gaseous Mo(CH3O)Br3; r²SCAN-D4//ωB97X-D3(BJ) (remark: the singlet is spin-contaminated, so the true gap may be twice this); E_S − E_T 38.7 kJ mol⁻¹
gaseous Ir(SiClF2)Cl2; r²SCAN-D4//ωB97X-D3(BJ) (remark: the singlet is spin-contaminated, so the true gap may be twice this; strong spin-orbit coupling is left out); E_S − E_T 19.7 kJ mol⁻¹